Computed values

1. Fe₂CoAl (space group P4/mmm, no. 123): LDA net spin moment 1.34 μ_B/atom
2. alpha-FeSO₄, uniaxial strain ε = -1.2% along [100]: MACE-MPA-0 (machine-learned potential) E_strained − E_unstrained 0.487 meV atom⁻¹, uniaxial stress (tension positive) -1.046 GPa
3. Zn₂InGaO₅ (space group P6₃/mmc, no. 194): GLLB-SC hole eff. mass (directional harmonic avg.) 2.167 m_0
4. CaZrCd₄Sb₄ (space group P2/m, no. 10): PBEsol volume 26.4 Å^3/atom
5. Cs2AgYCl6 (space group Fm-3m): PBEsol isotropic Poisson ratio (VRH) 0.380, longitudinal sound velocity v_l (polycrystalline) 3.167 km s⁻¹
6. Ti₃NbN₄ (space group R3̄m, no. 166), ε_biax = +1.5% in the (0001) plane: PBEsol DOS within ~0.4 eV of E_F 0.428 states/eV per atom, E_strained − E_unstrained 7.112 meV atom⁻¹, average of the two in-plane principal stresses (tension taken as positive) 7.729 GPa
7. LiBaAs (space group P6̄m2, no. 187), ε_biax = -2.4% in the (0001) plane: PBEsol theoretical band gap E_g 0.52 eV
8. TlGaSSe, two-dimensional crystal: PBEsol mean distance to the closest neighbouring atom 2.529 Å, distance between the outermost atomic planes 5.050 Å, lattice constant a 3.833 Å, mean Tl-site bond distance (CN = 4) 2.574 Å
9. Cs₂SrV₄O₁₂ (space group P4/mmm, no. 123), uniaxial strain ε = +1.5% along [001]: r²SCAN hole eff. mass (directional harmonic avg.) 3.036 m_0, E_strained − E_unstrained 0.757 meV atom⁻¹, uniaxial stress (tension positive) 0.961 GPa
10. Fe₂Si (space group P6₃/mmc, no. 194): PBEsol net spin moment 1.03 μ_B/atom
11. Fe₂Co₃Pt₃ (space group P4̄m2, no. 115): PBE DOS within ~0.2 eV of E_F 0.800 states/eV per atom, spin polarization near the Fermi level -58.52 %, maximum local spin moment 3.053 μB
12. CoNiCu₂ (space group P4mm, no. 99): PBE net spin moment 0.51 μ_B/atom